Within r2SCAN, (111) cleavage through a layer of substitutional Ge on Si sites in cubic Si in Fd-3m, No. 227 (7.8 Ge atoms/nm² (1 per primitive in-plane cell), charge-neutral supercell, cleaved between atomic layers 2.36 Å apart) (remark: not checked against measurements) is found to have a change in the work of rigid separation from the pure host value, per germanium atom of -0.16 eV, a maximum traction under rigid separation of 20.8 GPa and a change in peak cohesive stress (σ_max − σ_max,pure)/σ_max,pure of -6.3 %.
(111) cleavage through a layer of substitutional Ge on Ir sites in cubic Ir in Fm-3m, No. 225 (germanium sheet concentration 3.91/nm², equivalent to 1 in every 4 primitive planar cells, neutral supercell, split at an interlayer distance of 2.22 Å) was studied in r2SCAN (remark: not checked against measurements), where its change in the work of rigid separation from the pure host value, per germanium atom equals -0.98 eV, its maximum traction under rigid separation equals 36.6 GPa and its change in peak cohesive stress (σ_max − σ_max,pure)/σ_max,pure equals -13.8 %.